DFT results

r2SCAN+rVV10 gives an F atom (in C4F6, which has no bond to the surface; bonded to C; F-C 1.30 Å; one of 2 alike) of reacted octafluorocyclobutane (split into C4F6 (with no bond to the surface) and 2 × F (on Si)) on bare (010) surface of NiSi (space group Pnma, b < a and b < c) (coverage 0.89 per nm²) (remark: the thin slab distorts; the surface is metastable, as it has a lower form; other products may be lower) a perpendicular height above the outermost heavy atom of the adsorbate-free substrate of 3.2 Å.

DFT (r2SCAN) predicts that aluminum in Fm-3m, No. 225 (remark: not checked against measurements) has a bulk ballistic G/A along [1-21] (T = 300 K) of 1.42 ×10¹⁵ S/m².

a mean-field microkinetic model on r2SCAN+rVV10//rev-vdW-DF2 (worse than guessing on published processes) predicts that ABC-type thermal ALD of CoAl (A = Co(iPr2DAD)2, B = AlI3, C = H2) on CoAl(110) with Al/Co termination (doses: 10 Pa for 2 s then 100 Pa for 10 s then 100 Pa for 10 s, with 5 s purges, iPr-dad: 1,4-diisopropyl-1,4-diazabutadiene) (remark: this model missed its lab check; the model has no sink for the precursor's carbon, so any that stays limits growth; the slab's lower magnetic state isn't used; no growth of CoAl, with solid AlN favoured; that may be false, as this functional puts deposition too far uphill) has a net growth per cycle of aluminum at a deposition temperature of 100 °C of 0.00 atoms/nm², a net growth per cycle of cobalt at a deposition temperature of 100 °C of 0.00 atoms/nm², a net growth per cycle of aluminum at a deposition temperature of 200 °C of 0.00 atoms/nm² and a net growth per cycle of cobalt at a deposition temperature of 200 °C of 0.00 atoms/nm².

ωB97X-D3(BJ) predicts that gaseous Ga(MeCp)Me⁺ (singlet, cation of: methyl(methylcyclopentadienyl)gallium) has a net Hirshfeld charge on the Ga atom of 0.59 e, a net charge on the methylcyclopentadienyl ligand from Hirshfeld population analysis of 0.36 e and a total Hirshfeld charge of the methyl group of 0.05 e.

DFT (r2SCAN) predicts that O vacancy near the amorphous Al2O3/amorphous InGa3Zn2O8 interface (3.2 Å into the amorphous Al2O3 from interface 1, at a site bonded to 4 Al, Fermi level at the VBM of amorphous InGa3Zn2O8, against O2 molecules) (remark: one site in one model; a lower structure may be missing; not checked against measurements) has an E_form(q = +2) of 0.46 eV.

rev-vdW-DF2 predicts that the (110) face of rhodium with one tantalum atom incorporated substitutionally in its first atomic layer has a Ta height above the topmost atoms of the clean surface of -0.02 Å, a Ta offset from the lattice site of 0.02 Å, a distance between Ta and the closest Rh atom of 2.54 Å, a Bader charge on Ta of 1.25 e and a maximum host-atom displacement of 0.05 Å.

r2SCAN-D4//PBE0-D3(BJ) predicts that the gas-phase reaction Ti(OtBu)4 + HF → TiF(OtBu)3 + tBuOH (remark: not checked against measurements) has a reaction enthalpy ΔH_r at T = 298 K of -44.5 kJ mol⁻¹.

DFT (r2SCAN) predicts that an O atom (bonded to 4 Zn; 3.71 Å from the defect) at an O vacancy holding two H (charge +2; as one H on metal and a hydroxyl; the missing O was bonded to 1 In and 3 Zn; nearest metals Zn at 1.9 Å, In at 1.9 Å, Zn at 2.0 Å, Zn at 3.1 Å and Zn at 3.2 Å) in amorphous InGaZnO4 of low density (4.75 g/cm³) (remark: such values missed their lab check; a learned potential made the glass) has a NQCC C_Q for ¹⁷O of -2.64 MHz and an electric-field-gradient (EFG) asymmetry η of 0.41.

hybrid DFT (HSE06) predicts that H on As's site in zinc-blende AlAs in F-43m (charge +2, H relaxed off the site) has an on-site force constant of H along the softest direction of 1.7 eV/Å², an intermediate principal on-site spring constant k_mid of hydrogen of 2.1 eV/Å² and an on-site force constant of H along the stiffest direction of 2.3 eV/Å².

rev-vdW-DF2//r2SCAN+rVV10 predicts that 1,3-dimethylimidazol-2-ylidene adsorbed on amorphous Al2O3 with 7.2 OH per nm² (1.11 nm² cell) (remark: not checked against measurements; one patch of a glass that a learned potential made; the slab has a lower form) has an E_ads of the molecule (negative = bound) of -1.80 eV.

scalar-relativistic r2SCAN gives the S + Cs system (two neutral atoms in free space) (lowest electronic state found, the interaction energy over the bare nuclei's repulsion) (remark: not checked against measurements) a screening function Φ(R = 2 Å) of 0.000191, a screening function Φ(R = 2.2 Å) of -0.000187 and a screening function Φ(R = 2.4 Å) of -0.000420.

ωB97M-V//r2SCAN+rVV10 gives the reaction Mo(CO)6 → Mo(CO)5* + CO on a-Si3N4 with 4.3 F/nm² and 4.3 NH/nm² (1.16 nm² cell) (remark: r2SCAN+rVV10 missed its lab check on barriers; its edge-sharing tetrahedra may be unusually reactive; one patch of a glass that a learned potential made; the slab has a lower form) an E_TS − E_IS, with the adsorbed state as initial state (IS) of 1.28 eV and a transition-state energy referenced to the reactants at infinite separation of 0.63 eV.